DFT results

Na8Zr18N27 (P-3m1) by r2SCAN → G 79 GPa, tensile modulus 196 GPa
Li3InV2O8 (C2/m), neutral O vacancy by r2SCAN → change in total cell magnetization due to one vacancy 0.00 μB